First-principles data

With r2SCAN+U, we obtain for SrFeBP2O8(OH)2 [C2/c] a Fe 3d electron count per atom (filled states) of 5.6, a centroid of the occupied Fe 3d PDOS (E$_{VBM}$ = 0) of -5.78 eV, a H 1s electron count per atom (filled states) of 0.4, a centroid of the occupied H 1s PDOS (E$_{VBM}$ = 0) of -6.67 eV, a B 2p electron count per atom (filled states) of 1.1 and a centroid of the occupied B 2p PDOS (E$_{VBM}$ = 0) of -6.49 eV.
Calculations on Au$_{5}$Ga$_{2}$Zn$_{2}$ [C2/m] with r²SCAN yield an Au 5d electron count per atom (filled states) of 9.7, a mean energy of the filled gold 5d states measured from the Fermi level of -4.98 eV, a Zn 3d electron count per atom (filled states) of 10, a mean energy of the filled zinc 3d states measured from the Fermi level of -7.55 eV, a Ga 4s electron count per atom (filled states) of 1.4 and a mean energy of the filled gallium 4s states measured from the Fermi level of -6.48 eV.
Calculations on Na$_{3}$Te$_{6}$Th$_{2}$Tl [C2/m] with r2SCAN+rVV10 yield a Tl 6s electron count per atom (filled states) of 1.9, a centroid of the occupied Tl 6s PDOS (E$_{VBM}$ = 0) of -4.39 eV, a Tl 6p electron count per atom (filled states) of 1.2, a Th 6d electron count per atom (filled states) of 2.4, a Th 5f electron count per atom (filled states) of 0.6 and a centroid of the occupied Th 5f PDOS (E$_{VBM}$ = 0) of -1.68 eV.
With r²SCAN, we obtain for Ag$_{4}$MgY$_{5}$ [P4/mmm] an Y 4d electron count per atom (filled states) of 2.2, a mean energy of the filled yttrium 4d states measured from the Fermi level of -1.69 eV, an Ag 4d electron count per atom (filled states) of 9.7 and a mean energy of the filled silver 4d states measured from the Fermi level of -5.21 eV.
Calculations on Ca2CeThN4 [P2/m] with r²SCAN yield a Th 5f electron count per atom (filled states) of 0.7, a centroid of the occupied Th 5f PDOS (E$_{VBM}$ = 0) of -1.09 eV, a N 2p electron count per atom (filled states) of 4.2 and a centroid of the occupied N 2p PDOS (E$_{VBM}$ = 0) of -1.28 eV.
With r2SCAN+rVV10, we obtain for KGe2Cl6 [C2/m] a K 3p electron count per atom (filled states) of 6.0, a mean energy of the filled potassium 3p states measured from the Fermi level of -13.09 eV, a Ge 4s electron count per atom (filled states) of 1.7, a mean energy of the filled germanium 4s states measured from the Fermi level of -7.10 eV, a Ge 4p electron count per atom (filled states) of 1.7 and a Cl 3p electron count per atom (filled states) of 5.4.
Calculations on AlGaO$_{2}$Ti$_{4}$ [P-6m2] with r²SCAN yield an Al 3p electron count per atom (filled states) of 2.3, a mean energy of the filled aluminum 3p states measured from the Fermi level of -3.06 eV, an O 2p electron count per atom (filled states) of 4.9 and a mean energy of the filled oxygen 2p states measured from the Fermi level of -7.29 eV.
With r2SCAN+U, we obtain for Ge$_{2}$K$_{3}$O$_{8}$U [P-3m1] a Ge 4s electron count per atom (filled states) of 0.6, a centroid of the occupied Ge 4s PDOS (E$_{VBM}$ = 0) of -7.13 eV, a Ge 4p electron count per atom (filled states) of 1.0, a centroid of the occupied Ge 4p PDOS (E$_{VBM}$ = 0) of -3.85 eV, an O 2p electron count per atom (filled states) of 4.9 and a centroid of the occupied O 2p PDOS (E$_{VBM}$ = 0) of -2.42 eV.
With r²SCAN, we obtain for C$_{3}$Fe$_{3}$Ti$_{2}$V$_{4}$ [C2/c] a Ti 3d electron count per atom (filled states) of 2.8, a mean energy of the filled titanium 3d states measured from the Fermi level of -2.31 eV, a V 3d electron count per atom (filled states) of 3.9, a mean energy of the filled vanadium 3d states measured from the Fermi level of -2.65 eV, a Fe 3d electron count per atom (filled states) of 6.7 and a mean energy of the filled iron 3d states measured from the Fermi level of -2.59 eV.
Calculations on Ba$_{2}$NNbO$_{3}$ [Cmcm] with r²SCAN yield a N 2p electron count per atom (filled states) of 4.2 and a centroid of the occupied N 2p PDOS (E$_{VBM}$ = 0) of -2.12 eV.
Calculations on AlZn [P4/nmm] with r²SCAN yield a Zn 3d electron count per atom (filled states) of 10, a mean energy of the filled zinc 3d states measured from the Fermi level of -7.92 eV, an Al 3p electron count per atom (filled states) of 2.5 and a mean energy of the filled aluminum 3p states measured from the Fermi level of -4.54 eV.
Calculations on RhIrAl2 [P4/mmm] with r²SCAN yield a Rh 4d electron count per atom (filled states) of 8.5, a mean energy of the filled rhodium 4d states measured from the Fermi level of -3.69 eV, an Ir 5d electron count per atom (filled states) of 8.2, a mean energy of the filled iridium 5d states measured from the Fermi level of -4.09 eV, an Al 3p electron count per atom (filled states) of 2.1 and a mean energy of the filled aluminum 3p states measured from the Fermi level of -5.31 eV.
With r²SCAN, we obtain for F$_{7}$Pb$_{2}$Rh [P2$_{1}$/c] a F 2p electron count per atom (filled states) of 5.6 and a centroid of the occupied F 2p PDOS (E$_{VBM}$ = 0) of -4.26 eV.
Calculations on MgRb$_{2}$Se$_{6}$U$_{2}$ [C2/m] with r2SCAN+rVV10 yield a Rb 4p electron count per atom (filled states) of 6.0, a mean energy of the filled rubidium 4p states measured from the Fermi level of -11.71 eV, a U 6d electron count per atom (filled states) of 2.4, a U 5f electron count per atom (filled states) of 2.9, a mean energy of the filled uranium 5f states measured from the Fermi level of -1.07 eV and a Se 4p electron count per atom (filled states) of 4.7.
With r2SCAN+rVV10, we obtain for Rb3ErSc2S6 [C2/m] a Rb 4p electron count per atom (filled states) of 6.0, a centroid of the occupied Rb 4p PDOS (E$_{VBM}$ = 0) of -10.49 eV, an Er 5d electron count per atom (filled states) of 1.8, a Sc 3d electron count per atom (filled states) of 1.5, a S 3p electron count per atom (filled states) of 5.0 and a centroid of the occupied S 3p PDOS (E$_{VBM}$ = 0) of -1.70 eV.
Calculations on AuEr$_{2}$ [Pnma] with r²SCAN yield an Er 5d electron count per atom (filled states) of 2.1, a mean energy of the filled erbium 5d states measured from the Fermi level of -1.84 eV, an Au 5d electron count per atom (filled states) of 9.4 and a mean energy of the filled gold 5d states measured from the Fermi level of -5.25 eV.
Calculations on ZrNiPtZn [I-4m2] with r²SCAN yield a Zr 4d electron count per atom (filled states) of 3.3, a mean energy of the filled zirconium 4d states measured from the Fermi level of -3.02 eV, a Ni 3d electron count per atom (filled states) of 8.9, a mean energy of the filled nickel 3d states measured from the Fermi level of -2.04 eV, a Pt 5d electron count per atom (filled states) of 9.0 and a mean energy of the filled platinum 5d states measured from the Fermi level of -4.14 eV.
With r²SCAN, we obtain for AlCuTi$_{6}$ [P-6m2] a Ti 3d electron count per atom (filled states) of 3.0, a mean energy of the filled titanium 3d states measured from the Fermi level of -1.31 eV, a Cu 3d electron count per atom (filled states) of 9.6, a mean energy of the filled copper 3d states measured from the Fermi level of -3.19 eV, an Al 3p electron count per atom (filled states) of 2.7 and a mean energy of the filled aluminum 3p states measured from the Fermi level of -2.37 eV.
With r2SCAN+rVV10, we obtain for FeRb$_{2}$Te$_{2}$ [Ibam] a Rb 4p electron count per atom (filled states) of 6.0, a centroid of the occupied Rb 4p PDOS (E$_{VBM}$ = 0) of -11.65 eV, a Fe 3d electron count per atom (filled states) of 6.5, a centroid of the occupied Fe 3d PDOS (E$_{VBM}$ = 0) of -2.89 eV, a Te 5s electron count per atom (filled states) of 1.8 and a centroid of the occupied Te 5s PDOS (E$_{VBM}$ = 0) of -10.49 eV.
With r2SCAN+U+rVV10, we obtain for TlSrMnBr6 [P-3] a Tl 6s electron count per atom (filled states) of 1.6, a centroid of the occupied Tl 6s PDOS (E$_{VBM}$ = 0) of -4.20 eV, a Tl 6p electron count per atom (filled states) of 1.1, a Mn 3d electron count per atom (filled states) of 5.2, a centroid of the occupied Mn 3d PDOS (E$_{VBM}$ = 0) of -3.27 eV and a Br 4p electron count per atom (filled states) of 5.6.
Calculations on Al$_{3}$CuNi$_{2}$Sc$_{3}$ [P-62m] with r²SCAN yield an Al 3p electron count per atom (filled states) of 2.6 and a mean energy of the filled aluminum 3p states measured from the Fermi level of -2.70 eV.
Calculations on F$_{6}$PuRbV [Imma] with r2SCAN+U yield a V 3d electron count per atom (filled states) of 3.4, a centroid of the occupied V 3d PDOS (E$_{VBM}$ = 0) of -0.86 eV, a F 2p electron count per atom (filled states) of 5.6 and a centroid of the occupied F 2p PDOS (E$_{VBM}$ = 0) of -6.11 eV.
Calculations on BaAgTeF [P4/nmm] with r2SCAN+rVV10 yield a Te 5p electron count per atom (filled states) of 5.1, a centroid of the occupied Te 5p PDOS (E$_{VBM}$ = 0) of -2.24 eV, a F 2p electron count per atom (filled states) of 5.7 and a centroid of the occupied F 2p PDOS (E$_{VBM}$ = 0) of -5.38 eV.
Calculations on Cl$_{7}$Ga$_{3}$Zr [Cm] with r2SCAN+rVV10 yield a Ga 4s electron count per atom (filled states) of 1.9, a centroid of the occupied Ga 4s PDOS (E$_{VBM}$ = 0) of -2.72 eV, a Ga 4p electron count per atom (filled states) of 0.9, a Zr 4d electron count per atom (filled states) of 2.4, a Cl 3p electron count per atom (filled states) of 5.4 and a centroid of the occupied Cl 3p PDOS (E$_{VBM}$ = 0) of -2.80 eV.